DFT results

Formula  Symmetry  Functional  Remark  Result
orthorhombic CeCu₄Al  Cmmm  r2SCAN  -  formation energy -0.27 eV per atom
trigonal RbInThCl₆  P3̄1c  r²SCAN+rVV10  -  absolute value of the nuclear quadrupole coupling constant of indium 52.6 MHz; max. NQR freq. (In) 8.76 MHz; Th-site V_zz 9.73 ×10²¹ V/m²; asymmetry parameter of the electric field gradient at Th 0.00; absolute value of the nuclear quadrupole coupling constant of thorium 732 MHz; max. NQR freq. (Th) 220 MHz
rhombohedral LiTl₂AsI₆  R3  r²SCAN+rVV10  -  I 5p PDOS per atom integrated over occupied states 5.3; centre of gravity of the occupied I 5p states with respect to the top of the valence band -1.64 eV
hexagonal Ca₂MgRh₃  P6₃/mmc  r2SCAN  -  avg. Bader charge (Ca) 1.30 e; avg. Bader charge (Mg) 1.48 e; avg. Bader charge (Rh) -1.36 e
triclinic NiNb₂O₆  P1̄  r²SCAN+U  -  C11 159 GPa; C12 69.9 GPa; C13 65.6 GPa; C22 161 GPa; C23 60.3 GPa; C33 164 GPa
tetragonal Hf₅Ni₂Ir  I4/mcm  r2SCAN  -  ħω_p (intraband, unscreened) 2.06 eV; smallest principal value of unscreened ħω_p 1.58 eV; lowest-energy plasmon 17.90 eV; −Re(ε)/Im(ε) at a wavelength of 633 nm 0.02; absorptance averaged over the solar spectrum in the opaque limit 41 %; T_vis of a 10 nm film 23 %
triclinic C₁₁H₁₂O₄  P1̄  r2SCAN  -  r2SCAN band gap without spin-orbit coupling 3.46 eV
cubic ordered Sr₀.₂₅Ca₀.₇₅O  Pm3̄m  HSE06  -  calculated smallest direct gap 5.02 eV; calculated E_gap with SO coupling 4.98 eV
monoclinic Sc₆CP₂S₃  C2/m  r2SCAN  -  volume 17.4 Å³/atom
monoclinic Na₂LiAs₂  C2/m  r2SCAN  -  Im ε_inter at ħω = 0.5 eV 9.2; Im ε_inter at ħω = 0.75 eV 5.4; Im ε_inter at ħω = 1 eV 2.5; Im ε_inter at ħω = 1.25 eV 1.4; Im ε_inter at ħω = 1.5 eV 1.0; Im ε_inter at ħω = 2 eV 1.7
rhombohedral Sc₄Rh₂ZnGa  R3̄m  r2SCAN  metallic, and in good metals electrons carry most of the heat  B/G 2.54; longitudinal sound velocity v_L 5.33 km s⁻¹; transverse elastic wave velocity v_t 2.71 km s⁻¹; average sound speed v_avg 3.03 km s⁻¹; Debye temperature θ_D 348 K; theoretical minimum κ_L 0.89 W/(m K)
monoclinic SrCoF₅  C2/c  r²SCAN+U  -  mean atoms-in-molecules (AIM) basin volume for Sr 17.0 Å3; mean atoms-in-molecules (AIM) basin volume for Co 7.3 Å3; mean atoms-in-molecules (AIM) basin volume for F 16.5 Å3